Computed values

compound; symmetry; case; theory; remark; surface energy [J/m2]
PtAgCu2; P4/mmm; (110) surface, 7.9 Å film; r2SCAN; -; 1.61
orthorhombic MoPt3; Pmmm, No. 47; (110) facet, 4.5 Å slab; r2SCAN; -; 1.83
PdAg4Zn5; P4/mmm; (110) surface, 8.8 Å film; r2SCAN; -; 1.03
CdSnHg2Se4; Pmn21; (010) surface, 15.0 Å film; PBEsol; -; 0.17
rhombohedral ordered In0.75Al0.25N; R-3m, No. 166; (11-20) facet, 6.4 Å slab; r2SCAN+rVV10; -; 1.95
orthorhombic Pt6Ni5P; Immm, No. 71; (001) facet, 5.7 Å slab; PBEsol; -; 2.45
orthorhombic SrMg4Ga2; Cmmm, No. 65; (100) facet, 11.3 Å slab; PBEsol; -; 0.91
Cu6Zn5Al; Cmmm; (010) surface, 6.3 Å film; r2SCAN+rVV10; -; 1.63
hexagonal TiCoGe; P63mc, No. 186; (10-10) facet, 3.4 Å slab; r2SCAN; -; 2.16
rhombohedral CoPt3Cu3; R3m, No. 160; (11-20) facet, 5.3 Å slab; PBEsol; -; 2.12
chalcopyrite silver indium diselenide; I-42d, No. 122; (110) facet, 10.7 Å slab; SevenNet-0 (machine-learned potential); -; 0.24
trigonal Rb2LiCrI6; P-3m1, No. 164; (10-10) facet, 13.6 Å slab; r2SCAN; -; 0.08
orthorhombic Zr2InN; Cmcm, No. 63; (001) facet, 6.9 Å slab; PET-OMAD-S (machine-learned potential); -; 1.34
orthorhombic Cd2ZnSSe2; Cmc21, No. 36; (110) facet, 18.6 Å slab; r2SCAN; -; 0.79
monoclinic KICl2 (potassium dichloroiodate(I)); C2/c, No. 15; (001) facet, 13.0 Å slab; SevenNet-l3i5 (machine-learned potential); -; 0.06
tetragonal Zr5MnSb2; I4/mcm, No. 140; (101) facet, 12.2 Å slab; LDA; doubtful: it includes the strain energy of another functional's geometry; 1.83
trigonal ordered In0.25Ga0.75P0.75Sb0.25; P3m1, No. 156; (11-20) facet, 6.0 Å slab; PBEsol; -; 0.60
monoclinic Ba8Au2P; C2/m, No. 12; (110) facet, 15.9 Å slab; HSE06; doubtful: it includes the strain energy of another functional's geometry; 0.35
tetragonal BaRhGe3; I4mm, No. 107; (100) facet, 11.3 Å slab; HSE06; doubtful: it includes the strain energy of another functional's geometry; 0.82
tetragonal Sc2Pd2Ag; P4/mbm, No. 127; (100) facet, 3.7 Å slab; r2SCAN; -; 1.51
YO2; C2/m; (010) surface, 7.4 Å film; vdW-DF2; doubtful: it includes the strain energy of another functional's geometry; 1.45
orthorhombic ZrIrGa2; Cmcm, No. 63; (010) facet, 9.7 Å slab; PET-OMAD-S (machine-learned potential); -; 1.46
tetragonal V5Cr4; I4/mmm, No. 139; (100) facet, 8.7 Å slab; LDA; doubtful: it includes the strain energy of another functional's geometry; 4.07
AgAl; P21/m; (001) surface, 6.6 Å film; HSEsol; doubtful: it includes the strain energy of another functional's geometry; 0.96
orthorhombic TaMoO4; Cmmm, No. 65; (100) facet, 13.9 Å slab; HSE06; doubtful: it includes the strain energy of another functional's geometry; 0.68
monoclinic ScCuSe2; C2/m, No. 12; (001) facet, 11.7 Å slab; PBEsol; -; 0.27
orthorhombic YMoN3; Pmc21, No. 26; (110) facet, 12.1 Å slab; r2SCAN; -; 1.42
trigonal CsCaSbBr6; P312, No. 149; (11-20) facet, 3.7 Å slab; HISS; doubtful: it includes the strain energy of another functional's geometry; 0.17
B2 VRu; Pm-3m, No. 221; (110) facet, 6.3 Å slab; PBEsol; -; 2.63
double perovskite CaHe2ZrF6; -; (110) facet, 9.0 Å slab; r2SCAN+D3(BJ)-ATM; -; 0.67
rhombohedral ordered Sn0.25Ge0.75Se0.75Te0.25; R3m, No. 160; (11-20) facet, 8.1 Å slab; r2SCAN; -; 0.23
hexagonal ScPdP; P-62m, No. 189; (10-10) facet, 5.7 Å slab; r2SCAN; -; 1.77